compound & system & theory & remark & reaction energy with each species adsorbed separately [eV] \\
\hline
the reaction chain-C6* → 2 CCC* on Ru(10-15) & chain-C6: a chain of bare carbon atoms & r²SCAN+rVV10//rev-vdW-DF2 & not checked against measurements & 0.11 \\